According to LAK, TiAgZnCd [P4mm] (on the lattice of TiAgZnIn) has a DOS within ~0.2 eV of EF of 0.708 states/eV per atom and an average Fermi velocity of 3.881 10⁵ m/s.

According to HSEsol, RuSi2Al6 [P-62m] has a DOS within ~0.2 eV of EF of 0.232 states/eV per atom.

According to DFT (PBEsol), CFe2Ga2Y [P4/mmm] has a DOS within ~0.2 eV of EF of 0.612 states/eV per atom.

According to WC, CoIrW2 [P4/mmm] (same cell size and shape as W2IrRh) has a DOS within ~0.2 eV of EF of 0.655 states/eV per atom and an average Fermi velocity of 4.769 10⁵ m/s.

At the optB88-vdW level, AlAs3Ga3N [P3m1] shows a DOS within ~0.2 eV of EF of 0.091 states/eV per atom.

According to mBEEF, hcp Ag ([0001], [11-20] shear strain component = +4.5%) has a DOS within ~0.2 eV of EF of 0.271 states/eV per atom, an average Fermi velocity of 13.96 10⁵ m/s, an E_strained − E_unstrained of 2.228 meV/atom and a shearing stress (τ) of 1.027 GPa.

According to DFT (PBEsol), A15 PtV3 [Pm-3n] (uniaxial strain ∥ [110]: +1.5%) has a DOS within ~0.2 eV of EF of 1.422 states/eV per atom, an E_strained − E_unstrained of 2.390 meV/atom and a stress along the uniaxial loading direction (positive for tension) of 3.769 GPa.

According to optPBE-vdW, AsAuCa [P-6m2] (uniaxial strain ∥ [1-100]: +3%) has a DOS within ~0.2 eV of EF of 0.256 states/eV per atom, an average Fermi velocity of 3.890 10⁵ m/s, an E_strained − E_unstrained of 4.083 meV/atom and a stress along the uniaxial loading direction (positive for tension) of 1.763 GPa.

At the rSCAN level, Cu2Sc [P6/mmm] (same cell size and shape as ScZn2) shows a DOS within ~0.2 eV of EF of 0.701 states/eV per atom and an average Fermi velocity of 4.525 10⁵ m/s.

At the r2SCAN meta-GGA level, rock-salt CTi shows a DOS within ~0.2 eV of EF of 0.127 states/eV per atom.

According to r2SCAN+rVV10, Ta2Si [P-3m1] (-1% biaxial strain in the (10-10) plane) has a DOS within ~0.2 eV of EF of 0.359 states/eV per atom, an average Fermi velocity of 5.249 10⁵ m/s, an E_strained − E_unstrained of 1.482 meV/atom and a mean in-plane stress σ∥ (positive = tensile) of -1.455 GPa.

At the MS-B86bl level, MoSi2Ti3 [Fmm2] (+2% strain along [010], no Poisson relaxation) shows a DOS within ~0.2 eV of EF of 0.784 states/eV per atom, an E_strained − E_unstrained of 5.908 meV/atom and a stress along the uniaxial loading direction (positive for tension) of 6.289 GPa.